First-principles data

a (100)-oriented NiAuSn2 surface [No. 59] (5.8 Å thick) was studied in GGA-PBEsol, where its surface energy γ equals 0.8 J m-2.

a (100)-oriented YAuCuSi2 surface [No. 119] (6.1 Å thick) was studied in GGA-PBEsol, where its surface energy γ equals 1.6 J m-2.

Within MACE-MPA-0 (machine-learned potential), the (010) surface of MgPb3S3Se [Cm] (10.2 Å film) is found to have a surface energy γ of 0.3 J m-2.

a (010)-oriented double perovskite Sr2YTaO6 surface (8.8 Å thick) was studied in HISS+SOC (remark: doubtful: it includes the strain energy of another functional's geometry), where its surface energy γ equals 1.3 J m-2.

a (11-20)-oriented CaLa2ZrO6 surface [No. 148] (11.9 Å thick) was studied in HSE06 hybrid DFT, where its surface energy γ equals 0.9 J m-2.

a (110)-oriented columbite TiO2 surface (3.5 Å thick) was studied in r2SCAN+rVV10, where its surface energy γ equals 1.0 J m-2. In experiments on TiO2 (rutile, P42/mnm), the mean surface energy is 2.2 J/m² (calorimetry).

Within r2SCAN+SOC, a (11-20)-oriented BaCu2In surface [No. 166] (9.0 Å thick) is found to have a surface energy γ of 0.8 J m-2.

Within SevenNet-l3i5 (machine-learned potential), a (110)-oriented Zr4Zn3Al surface [No. 123] (6.5 Å thick) is found to have a surface energy γ of 1.2 J m-2.

a (110)-oriented Ca2Pd3 surface [No. 64] (7.0 Å thick) was studied in HSE06 hybrid DFT (remark: doubtful: it includes the strain energy of another functional's geometry), where its surface energy γ equals 1.1 J m-2.

a (110)-oriented VIrCuGa surface [No. 216] (18.9 Å thick) was studied in r2SCAN meta-GGA (remark: doubtful: the cells may be in different spin or electronic states, so their differences needn't come from the stated change), where its surface energy γ equals 1.9 J m-2.

Within PET-OMAD-S (machine-learned potential), a (11-20)-oriented CuGePSe surface [No. 160] (9.6 Å thick) is found to have a surface energy γ of 0.6 J m-2.

Within vdW-DF, the (11-20) surface of Zn5Se3Te2 [R3m] (6.2 Å film) (remark: doubtful: it includes the strain energy of another functional's geometry) is found to have a surface energy γ of 0.4 J m-2.